Simulation summary

Calculations on TiMo (Imma) with r²SCAN yield a C11 of 273 GPa, a C12 of 122 GPa, a C13 of 130 GPa, a C22 of 238 GPa, a C23 of 141 GPa and a C33 of 258 GPa.
Calculations on YMnIr (Imma) with r²SCAN yield a C44 of 70.1 GPa, a C55 of 64.6 GPa and a C66 of 44.3 GPa.
With r²SCAN, we obtain for Ba2AuAl2 (C2/c) a C46 of 1.3 GPa.
With r2SCAN+U, we obtain for Mn₂HfTaO₈ (Cmmm) a C44 of 115 GPa, a C55 of 68.7 GPa and a C66 of 43.7 GPa.
With r²SCAN, we obtain for Y2CrO6 (C2/c) a C44 of 74.6 GPa, a C55 of 37.1 GPa, a C66 of 25.5 GPa, a C15 of -19.4 GPa, a C25 of 16.4 GPa and a C35 of 12.7 GPa.
Calculations on Sr3Au2Ge4 (C2/m) with r²SCAN yield a C46 of -5.9 GPa.
With r2SCAN+U, we obtain for BaFe(PO4)2 (C2/m) a C46 of 3.7 GPa.
With r2SCAN+rVV10, we obtain for HfTeSe₄ (C2/m) a C44 of 38.4 GPa, a C55 of 26.7 GPa, a C66 of 12.9 GPa, a C15 of -11.3 GPa, a C25 of -2.7 GPa and a C35 of -25.5 GPa.
Calculations on KMo2SbO8 (P-1) with r²SCAN yield a C45 of -3.9 GPa, a C46 of 2.8 GPa and a C56 of -0.1 GPa.
With r2SCAN+rVV10, we obtain for MgCl₂·2H₂O (C2/m) a C44 of 14.9 GPa, a C55 of 15.5 GPa, a C66 of 15.5 GPa, a C15 of 7.2 GPa, a C25 of 14.6 GPa and a C35 of 6.7 GPa.
Calculations on NbTe₂ (Fmm2) with r2SCAN+rVV10 (remark: elastically unstable) yield a C44 of -7.6 GPa, a C55 of 36.3 GPa and a C66 of 22.9 GPa.
With r²SCAN, we obtain for LaMgSi (P4/nmm) a C11 of 125 GPa, a C12 of 29.2 GPa, a C13 of 36.7 GPa, a C33 of 105 GPa, a C44 of 41.2 GPa and a C66 of 56.8 GPa.